formula, symmetry, case, functional, remark, surface energy [J/m2]
rhombohedral BaPtGa2, "R-3m, #166", "(11-20)-oriented surface, 4.3 Å thick", HISS+SOC, doubtful: it includes the strain energy of another functional's geometry, 0.80
tetragonal Ag3Cu7, "P4mm, #99", "(110)-oriented surface, 5.8 Å thick", MACE-MPA-0 (machine-learned potential), -, 1.08
LiRhS2, P-3m1, "(10-10) surface, 12.4 Å film", SCAN, doubtful: it includes the strain energy of another functional's geometry, 1.00
tetragonal W2Cr, "I4/mmm, #139", "(001)-oriented surface, 13.7 Å thick", SevenNet-0 (machine-learned potential), -, 5.05
V2Ni13, P-1, "(010) surface, 11.4 Å film", HISS, doubtful: it includes the strain energy of another functional's geometry, 2.88
rhombohedral Sc5C, "R-3m, #166", "(11-20)-oriented surface, 9.8 Å thick", MACE-MPA-0 (machine-learned potential), -, 1.40
orthorhombic WMoGe2Si2, "Amm2, #38", "(010)-oriented surface, 6.9 Å thick", DFT-HSE06, doubtful: it includes the strain energy of another functional's geometry, 2.29
tetragonal Ir3InAl2, "P4/mmm, #123", "(110)-oriented surface, 8.4 Å thick", DFT-r2SCAN, -, 2.02
orthorhombic Pd5Ag3, "Fmmm, #69", "(110)-oriented surface, 4.5 Å thick", DFT-r2SCAN, -, 1.29
tetragonal Ga2SiSe, "I-42d, #122", "(110)-oriented surface, 4.0 Å thick", r²SCAN+rVV10, -, 0.69
trigonal ordered AlAs0.5Sb0.5, "P3m1, #156", "(11-20)-oriented surface, 6.3 Å thick", DFT-PBEsol, -, 0.62
MnAu3, I4/mmm, "(100) surface, 6.0 Å film", DFT-r2SCAN, -, 1.21
Mg5In, Amm2, "(100) surface, 6.5 Å film", HSE03, doubtful: it includes the strain energy of another functional's geometry, 0.71
rhombohedral Y4RuCu2Zn, "R-3m, #166", "(11-20)-oriented surface, 9.7 Å thick", DFT-HSE06, doubtful: it includes the strain energy of another functional's geometry, 1.13
BaZn, P63/mmc, "(11-20) surface, 11.5 Å film", BEEF-vdW, doubtful: it includes the strain energy of another functional's geometry, 0.46
Zr2AlSi2, C2/c, "(010) surface, 5.2 Å film", DFT-HSE06, doubtful: it includes the strain energy of another functional's geometry, 1.80
orthorhombic ordered CdSe0.4Te0.6, "Imm2, #44", "(100)-oriented surface, 6.7 Å thick", PET-OMat-S (machine-learned potential), -, 0.23
orthorhombic ZrAg4, "Immm, #71", "(001)-oriented surface, 14.5 Å thick", DFT-r2SCAN, -, 0.96
MnFe3, I4/mmm, "(100) surface, 3.4 Å film", DFT-r2SCAN, doubtful: it includes the strain energy of another functional's geometry, 1.28
orthorhombic RbBeCl3, "Cmc2_1, #36", "(010)-oriented surface, 6.9 Å thick", WC, doubtful: it includes the strain energy of another functional's geometry, 0.09
monoclinic ZrSnO4, "C2/c, #15", "(110)-oriented surface, 9.2 Å thick", DFT-r2SCAN, -, 1.42
monoclinic Zr2CoGe, "P2_1/m, #11", "(110)-oriented surface, 9.0 Å thick", HISS, doubtful: it includes the strain energy of another functional's geometry, 2.13
rhombohedral BaNiSn2, "R-3m, #166", "(11-20)-oriented surface, 8.7 Å thick", rMS-RPBEl, doubtful: it includes the strain energy of another functional's geometry, 0.62
tetragonal ordered Sn0.8Ge0.2Te, "I4, #79", "(100)-oriented surface, 9.8 Å thick", DFT (LDA), doubtful: it includes the strain energy of another functional's geometry, 0.36